Computed values

[RPBE//r²SCAN+rVV10] amorphous AlF3 model, ligand transfer F* + SiCl2(CH3)2 → Cl* + SiFCl(CH3)2, which hands Cl to a top Al atom (originally bonded to 5 F), 1.39 nm² surface cell (remark: r2SCAN+rVV10 missed its lab check on barriers; a higher saddle may lie on the way; one site of one small amorphous model; the barrier may be largely the molecule's release from another site): E(TS) − E(adsorbed state) = 1.22 eV, ETS relative to the separated reactants = 1.02 eV, activation energy of the reverse reaction, measured from the adsorbed products = 0.66 eV